Relaxed structures from a DFT study of one impact of a neutral 5 eV O atom on a rearranged form of amorphous SiO2 with F; incident along the normal, aimed at a point 0.1 Å from the highest Si atom, on a line that passes 0.89 Å from F 0.8 Å above the top and 0.10 Å from Si 0.4 Å below the top

They can include metastable forms, forms that only their symmetry keeps from distorting, and reference structures, such as a clean host or a free molecule. Many lattices were held, and may come from another functional. Learned potentials proposed many of the starting structures, and made any amorphous part.

A slab after an impact (12 F, 12 H, 109 O and 58 Si atoms), relaxed in r2SCAN with the first 38 atoms held:
191
Lattice="11.8639 12.0409 0 -12.2324 12.0409 0 0 0 24.7" pbc="T T F"
H -5.553 8.504 2
H 6.495 8.504 2
H 1.397 2.37 2.221
H -0.609 11.547 2.235
H 1.212 14.411 2.221
H -6.341 16.294 2.189
H 5.707 16.294 2.189
H -0.793 23.588 2.235
O 0.269 11.59 2.618
O 0.085 23.631 2.618
O 0.771 2.226 2.933
O 0.587 14.267 2.933
O -4.071 15.686 3.092
O 7.977 15.686 3.092
H -1.415 4.226 3.212
H -1.599 16.267 3.212
Si -5.477 8.685 3.449
Si 6.571 8.685 3.449
Si -5.627 15.999 3.436
Si 6.421 15.999 3.436
O -4.856 10.182 3.744
O 7.192 10.182 3.744
Si -11.461 12.805 3.654
Si 0.587 12.805 3.654
H 2.94 4.14 3.884
H 2.756 16.181 3.884
Si -2.604 3.98 4.027
Si -2.789 16.021 4.027
O -4.499 7.546 4.092
O -6.972 8.57 4.086
O 5.076 8.57 4.086
O -6.291 14.709 4.147
O 5.757 14.709 4.147
O -4.683 19.587 4.092
O -9.996 12.446 4.21
O 2.052 12.446 4.21
O -5.744 17.223 4.481
O 6.304 17.223 4.481
O -3.19 12.215 4.523
O 8.859 12.188 4.557
O -0.395 0.83 4.767
O -2.946 5.399 4.779
O -0.576 12.869 4.773
O -3.131 17.44 4.774
O -2.335 2.671 4.93
O -2.491 14.728 4.941
Si -4.367 6.176 4.952
Si -4.111 10.948 4.993
Si 7.894 10.947 5.006
Si -4.548 18.22 4.959
O -8.211 10.685 5.121
O 3.916 10.739 5.106
Si -2.084 13.193 5.233
Si 9.962 13.187 5.238
Si 2.805 4.293 5.307
Si 2.594 16.276 5.324
Si -7.72 9.178 5.415
Si 4.312 9.202 5.388
Si -8.99 12.075 5.441
Si 3.054 12.073 5.447
O 2.594 5.872 5.517
Si -7.026 14.611 5.605
Si 5.014 14.596 5.6
O 2.926 8.427 5.748
O -7.872 13.234 5.656
O 4.153 13.239 5.651
O 2.328 17.82 5.683
O 8.854 9.93 5.845
O -3.057 10.005 5.818
O 2.822 20.366 5.833
O -8.02 15.837 5.919
O 4.023 15.826 5.924
O 1.62 3.46 6.049
O -5.271 11.44 6.046
O 6.728 11.478 6.035
O 1.412 15.377 6.005
O -4.585 6.43 6.512
O -4.724 18.478 6.528
Si 2.762 7.046 6.591
O -6.665 9.007 6.678
O 5.327 8.959 6.671
Si 2.694 19 6.703
O -9.845 11.913 6.811
O 2.22 11.877 6.831
O 6.089 14.69 6.792
O -5.924 14.793 6.77
O -2.064 13.086 6.864
O 9.998 13.096 6.867
O -0.654 3.386 7.368
Si -2.869 9.724 7.409
Si 9.053 9.759 7.447
O -0.841 15.422 7.366
O 4.14 18.772 7.441
Si 0.959 3.354 7.528
O 4.124 6.784 7.46
O -3.446 15.26 7.545
Si 0.769 15.301 7.5
O 8.594 15.257 7.517
O 1.473 7.092 7.569
O -2.952 8.136 7.662
Si -5.196 11.532 7.677
Si 6.782 11.578 7.665
Si -1.876 2.417 7.782
Si -2.059 14.448 7.786
O 1.517 19.097 7.814
O -3.231 20.244 7.811
Si -4.078 7.007 7.916
Si -4.86 14.581 7.936
Si 7.195 14.56 7.929
O -1.748 22.386 7.895
Si -6.852 8.005 7.97
Si 5.117 7.97 7.965
O -1.431 10.211 7.956
Si -4.292 19.044 7.968
O -4.63 12.986 8.079
O 7.477 12.971 8.085
O 1.439 1.977 8.215
O 7.783 10.434 8.217
O -4.094 10.459 8.2
O 1.132 13.894 8.198
Si 1.78 12.415 8.302
Si -10.267 12.488 8.269
O -6.632 11.351 8.408
O 5.329 11.496 8.374
O 1.296 16.528 8.422
O 1.38 4.615 8.456
O 6.51 7.446 8.599
O -5.425 7.591 8.606
O -3.349 5.884 8.82
Si 0.951 6.15 8.783
O -0.659 6.305 8.867
O -11.48 11.59 8.87
O -3.468 18.019 8.901
Si 0.869 18.036 8.86
O -0.748 18.189 8.864
O 0.669 11.439 8.985
O -7.719 8.718 9.126
O 4.339 8.75 9.14
O -8.935 12.475 9.197
Si -0.969 22.826 9.249
O -1.742 2.041 9.346
Si -0.734 10.707 9.337
O 3.093 12.518 9.251
O -1.921 14.067 9.347
O -5.281 15.064 9.425
O 6.768 15.063 9.409
Si -2.025 6.13 9.719
Si -7.496 11.919 9.684
Si 4.544 11.991 9.724
Si -2.101 18.109 9.764
O -0.608 21.494 10.102
O 1.657 6.618 10.16
O -1.788 11.617 10.168
O 10.24 11.628 10.179
O -0.448 9.412 10.291
O 1.464 18.338 10.333
O -6.635 13.056 10.437
Si -2.352 13.081 10.549
O 5.424 13.095 10.514
F -1.823 4.862 10.636
O -2.337 7.473 10.587
Si 9.693 13.097 10.551
F -2.094 16.769 10.605
Si -7.886 9.141 10.672
Si 4.417 9.18 10.69
Si -5.337 13.995 10.659
Si 6.732 14.037 10.677
O -7.786 10.745 10.758
O 4.316 10.78 10.774
O -3.951 13.153 10.804
O 8.098 13.167 10.814
O -2.132 19.385 10.762
O 2.553 20.646 11.194
Si -1.266 8.454 11.305
Si -1.134 20.543 11.301
O 3.195 8.478 11.45
F 5.769 8.732 11.366
Si 2.171 7.249 11.545
F -6.722 8.563 11.567
Si 1.621 19.379 11.56
F -1.449 1.477 11.887
F -1.628 13.507 11.882
O -0.298 7.305 11.996
F -5.549 14.792 11.993
F 6.612 14.908 11.979
O 0.16 19.892 12.015
F 2.898 6.115 12.362
O 0.939 7.947 12.402
F -2.016 9.331 12.372
F -1.929 21.378 12.369
F 2.29 18.614 12.761
